[HISS] V_O defect in the interface region of a-SiO₂ on a-InGaZnO₄, within non-crystalline InGaZnO₄, 0.7 Å from interface no. 2 (remark: one site in one model; one charge is only metastable; the glass itself may hold the carrier; includes a wider rearrangement of the stack; an unsure charge correction; a lower structure may be missing; the same calculation in HSE06 missed its lab check): ε(+2/+1) − E_VBM, a-InGaZnO₄ = 4.13 eV, ε(+2/0) − E_VBM, a-InGaZnO₄ = 3.91 eV
[DFT (r2SCAN)] Ga vacancy (V_Ga) near the interface of an a-Al₂O₃ film on a-InGaZnO₄, within non-crystalline InGaZnO₄, 2.2 Å from interface no. 1 (remark: one site in one model; the glass itself may hold the carrier; includes a wider rearrangement of the stack; an unsure charge correction; the same calculation in HSE06 missed its lab check): ε(+1/-1) − E_VBM, a-InGaZnO₄ = 0.66 eV, ε(0/-1) − E_VBM, a-InGaZnO₄ = 0.58 eV